Compound & Space group & Case & Method & Remark & Electron effective mass m* [m₀] \\
\hline
C₅H₅NO & P4₁2₁2 & - & r2SCAN+D3(BJ) & doubtful & 4.17 \\
A-lanthanum oxide & - & strained +1.2% in shear between [0001] and [11̄00] & HSE & - & 1.00 \\